r2SCAN gives orthorhombic Sc3SiSe2 [Immm] a cell volume per atom of 20.5 Å³/atom.
LDA gives trigonal U2AsN2 [P-3m1] (remark: doubtful) a cell volume per atom of 16.0 Å³/atom.
HISS predicts that Sb2Te2SeS [P-1] (remark: doubtful: this method may have relaxed the cell to another structure than the given one) has a cell volume per atom of 32.8 Å³/atom.
PET-MAD-S 1.6 (machine-learned potential) predicts that triclinic NbTa4Ti2 [P-1] has a cell volume per atom of 17.9 Å³/atom.
PBEsol predicts that Ag2HgGeSSe3 [Cm] has a cell volume per atom of 24.9 Å³/atom.
PBEsol predicts that RbKLiAs [P21/m] has a cell volume per atom of 31.2 Å³/atom.
r²SCAN+D3(BJ)-ATM gives Zr5CN4 [Immm] a cell volume per atom of 12.2 Å³/atom.
r2SCAN gives orthorhombic PdNa2Se2 [Cmc21] a cell volume per atom of 22.5 Å³/atom.